Compound & Space group & Functional & Remark & Net magnetic moment [μB/atom] \\
\hline
double perovskite Ba$_{2}$MgWO$_{6}$ & - & HSE06 hybrid DFT & - & 0.00 \\
ZrSnSe$_{4}$ & No. 44 & r2SCAN+rVV10 & - & 0.00 \\
ScGa & Cmcm & r2SCAN meta-GGA & the magnetic order is undecided & 0.10 \\
WTe2 & R3m & HSE06+D3 & - & 0.00 \\